We ran scalar-relativistic r²SCAN on an isolated system of one neutral scandium atom and one neutral platinum atom (lowest-energy state found, with respect to the isolated atoms) (remark: not checked against measurements; lacks spin-orbit coupling, which matters here) and found that its pair interaction energy at an interatomic distance of 1 Å is 141.5 eV, its pair interaction energy at an interatomic distance of 1.1 Å is 85.78 eV, its pair interaction energy at an interatomic distance of 1.2 Å is 51.29 eV, its pair interaction energy at an interatomic distance of 1.3 Å is 29.68 eV, its pair interaction energy at an interatomic distance of 1.4 Å is 16.04 eV and its pair interaction energy at an interatomic distance of 1.5 Å is 7.364 eV.

We ran binary-encounter-Bethe (BEB) theory on Hartree-Fock orbitals with an ωB97M-V threshold on gaseous SnHI2 (name: hydridodiiodotin) (remark: not checked against measurements) and found that its total electron ionization cross section at 10 eV is 0.282 Å², its total electron ionization cross section at 12 eV is 1.74 Å², its total electron ionization cross section at 15 eV is 4.82 Å², its total electron ionization cross section at 20 eV is 8.75 Å², its total electron ionization cross section at 30 eV is 12.9 Å² and its total electron ionization cross section at 50 eV is 15.0 Å².

We ran r²SCAN+rVV10//rev-vdW-DF2 on the molybdenum film growth reaction MoO2Cl2(g) + 3 H2(g) → Mo(s) + 2 HCl(g) + 2 H2O(g) (remark: this method missed its lab check, putting depositions too far uphill) and found that its ZPE-uncorrected reaction energy (electronic energies only) is 0.32 eV, its free energy change of the reaction at 200 °C, 1 bar of each gas is 0.53 eV, its free energy change of the reaction at 300 °C, 1 bar of each gas is 0.50 eV and its free energy change of the reaction at 400 °C, 1 bar of each gas is 0.48 eV.

When the gas-phase reaction Zn(C2H5)(dmap) → Zn(C2H5)(CH3) + CH3N(CH3)CH2CHO (dmap: 1-dimethylamino-2-propoxide) is calculated with r²SCAN-D4//PBE0-D3(BJ) (remark: the same calculation in ωB97M-V missed its lab check on main-group barriers), the single-step activation enthalpy at 298 K is 182.6 kJ/mol.